First-principles data

| Crystal | System | Method | Remark | A<sub>iso</sub>(¹⁷⁷Hf) [MHz] | Dipolar ¹⁷⁷Hf hyperfine coupling constant T (A∥ = a<sub>iso</sub> + 2T) [MHz] |
|---|---|---|---|---|---|
| m-hafnia | W–C complex (W<sub>Hf</sub>–C<sub>O</sub>), charge -2, spin 1, on the O site with 4 Hf at a mean 2.20 Å, about C1 symmetry, nucleus: Hf with 7 O at 2.03 to 2.27 Å, 3.92 Å from the atom with the most spin | r2SCAN on HSE06 geometries | hardly checked against measurements for such a metal; the isotropic part lacks core polarization | 6.75 | -0.19 |